Calculated properties

formula; space group; system; theory; result
Pb4CdS4Te; I4/m, No. 87; [100] axis strained uniaxially by +0.5%; HSE06; V/N 27.2 A^3/atom
Na4CdAs2; R-3m; -; GLLB-SC; orientationally averaged effective hole mass (harmonic average) 0.847 m_e